Mg3BN3 (magnesium boron nitride) in P63/m, (0001) surface, 4.5 Å thick film by hybrid DFT (HSE06) → electron affinity χ 2.49 eV
(1 0 0) ordered Mg0.2Hg0.8Se surface in I-4m2, 6.5 Å thick film by BEEF-vdW → electron affinity χ 4.82 eV
(0 0 1) Cr4SnS8 surface in F-43m, 10.0 Å thick film by hybrid DFT (HSE06) → electron affinity χ 5.33 eV
ZnWO4 (zinc tungstate) in P21/c, (0 1 0) surface, 11.7 Å thick film by DFT (PBEsol) → electron affinity χ 5.15 eV
Rb2CaSn2Se4 in C2/m, (010) surface, 6.2 Å film by DFT (r2SCAN) (remark: doubtful: the cell's symmetry or starting geometry may have kept it from a lower structure) → electron affinity χ 2.68 eV
(0 1 0) InTiF5 surface in Imm2, 8.9 Å thick film by DFT (PBEsol) → electron affinity χ 5.07 eV
(0 1 0) Pb3CdSSe3 surface in Cm, 8.4 Å thick film by DFT (LDA) → electron affinity χ 3.67 eV
TiSi2C3 in Imm2, (010) surface, 9.6 Å film by DFT (r2SCAN) → electron affinity χ 5.28 eV
MnS2 (manganese disulfide) in P-3m1, 2D sheet, 2-layer stack by r2SCAN+rVV10 → electron affinity χ 5.53 eV
CdCoOS, (100) film, about 11 Å thick (on the ordered crystal's own axes), with Pb for the outermost Cd by hybrid DFT (HSE06) (remark: doubtful) → electron affinity χ 3.91 eV
ScSiSe3, Ge_Si in a sheet, 1 out of 8 by HISS → electron affinity χ 4.54 eV
(1 1 0) ZrMoO4 surface in I41/amd, 5.3 Å thick film by TM → electron affinity χ 3.06 eV
YHBrI in P63mc, sheet, 1 layer by DFT (LDA) (remark: doubtful) → electron affinity χ 2.94 eV
YSeF (yttrium fluoroselenide) in P63/mmc, (10-10) surface, 3.5 Å thick film by DFT (PBEsol) → electron affinity χ 3.55 eV
(1 0 0) Mg3S2Se surface in Immm, 5.6 Å thick film by r2SCAN+SOC → electron affinity χ 3.74 eV
(1 0 0) In3PAs2 surface in Imm2, 6.4 Å thick film by DFT (LDA) → electron affinity χ 4.65 eV
Rb4SSe in P4/mmm, (101) surface, 13.5 Å film by hybrid DFT (HSE06) → electron affinity χ 0.93 eV
ordered W0.5Mo0.5Te2, 2D sheet by DFT (LDA) → electron affinity χ 4.10 eV
ZrSnSe4 in P21/m, 2D sheet, 2-layer stack by optB86b-vdW → electron affinity χ 5.37 eV
In3Ga2AsSb4 in Imm2, (100) surface, 6.7 Å film by AM05 → electron affinity χ 4.29 eV
CdTe (cadmium telluride) in Pbca, (1 0 0) surface, 7.8 Å thick film by DFT (r2SCAN) → electron affinity χ 4.33 eV [experiment: CdTe (cubic, F-43m): electron affinity 4.28 eV]
(1 0 0) SrZnAsF surface in P4/nmm, 8.1 Å thick film by vdW-DF-C09 → electron affinity χ 2.30 eV
HgBiAs in P3m1, (11-20) surface, 8.2 Å film by DFT (LDA) → electron affinity χ 4.03 eV
(11-20) CaHgO2 surface in P63/mmc, 5.3 Å thick film by SOGGA → electron affinity χ 2.35 eV
(1 0 0) Pb3SnSe4 surface in I4/mmm, 6.1 Å thick film by r2SCAN+rVV10 → electron affinity χ 2.93 eV
MoSTe in Imm2, sheet, 2 layers by r2SCAN+rVV10 → electron affinity χ 4.08 eV
MgCN2 (magnesium cyanamide) in R-3m, (11-20) surface, 9.8 Å thick film by SCAN → electron affinity χ 1.59 eV
(1 1 0) ordered InP0.5Sb0.5 surface in I-42d, 6.6 Å thick film by DFT (PBEsol) → electron affinity χ 4.61 eV
(11-20) Y3ScC2Se2 surface in P3m1, 9.1 Å thick film by HISS → electron affinity χ 3.17 eV
Cd5S2SeTe2 in Cm, (010) surface, 6.5 Å film by DFT (PBEsol) → electron affinity χ 3.98 eV
(11-20) GaAl2BP4 surface in P3m1, 9.2 Å thick film by TASK → electron affinity χ 3.61 eV
HfTiPt2Se8 in C2, sheet, 1 layer by TASK (remark: doubtful: the result may have an error that comes from the set-up or the analysis) → electron affinity χ 4.54 eV